Computed values

Within r²SCAN, Ag8Ca3Sr (space group No. 160) is found to have a calculated energy gap of 0.00 eV.
Within r²SCAN, Al6La4O15 (space group No. 15) is found to have a ratio of bulk to shear moduli (K/G) of 2.66, a longitudinal acoustic velocity of 5.26 km/s, a speed of sound (transverse waves) of 2.63 km/s, a vm of 2.95 km/s, a Debye temperature of 369 K and a κL,min of 1.0 W m-1 K-1.
Within r²SCAN, Cs2ZnF4 (space group I4/mmm) is found to have a Zn NQCC (absolute value) of 16.6 MHz and a highest nuclear quadrupole resonance frequency of zinc of 4.99 MHz.
GaSc2Zr (space group No. 123) was studied in r²SCAN, where its Sc 3d PDOS at EF (states/eV/Sc atom) equals 0.88, its Zr 4d PDOS at EF (states/eV/Zr atom) equals 1.02, its Ga 4s PDOS at EF (states/eV/Ga atom) equals 0.017 and its Ga 4p PDOS at EF (states/eV/Ga atom) equals 0.24.
Rb2NiMnS4 (space group Fddd) was studied in r²SCAN+rVV10, where its mean Bader effective charge QB of Rb equals 0.83 e, its mean Bader effective charge QB of Ni equals 0.63 e, its mean Bader effective charge QB of Mn equals 1.16 e and its mean Bader effective charge QB of S equals -0.86 e.
Ta11W (space group Cmmm) was studied in r²SCAN, where its worst-axis resistivity scaling figure of merit ρ0 × λ equals 7.08 ×10⁻¹⁶ Ω m².
Sc2RhGa (space group P4/mmm) was studied in r²SCAN, where its mean Bader effective charge QB of Sc equals 1.52 e, its mean Bader effective charge QB of Rh equals -1.80 e and its mean Bader effective charge QB of Ga equals -1.23 e.
C8H10N8O2 (space group No. 14) was studied in r²SCAN+rVV10, where its electron effective mass in a direction tilted 3 degrees from the a axis equals 3.2 m_e, its electron effective mass along b equals 13 m_e and its conduction-band effective mass at 3° from the normal to the (001) plane equals 15 m_e.